First-principles data

At the r2SCAN+rVV10 level, Ge<sub>3</sub>S<sub>3</sub>Se<sub>2</sub>Te (space group P3m1, No. 156) shows a mean atomic volume of 22.1 Å³ per atom.
According to r2SCAN, In5AlP4As2 (space group P3m1) (+1.6% biaxial strain in the (0001) plane) has a mean atomic volume of 26.3 Å³ per atom.
According to PBEsol, TlY<sub>2</sub>RbSe<sub>4</sub> (space group P-6m2, No. 187) has a mean atomic volume of 28.6 Å³ per atom.
According to MACE-MPA-0 (machine-learned potential), Ga<sub>2</sub>ZnCuLa (space group I-4m2, No. 119) has a mean atomic volume of 19.4 Å³ per atom.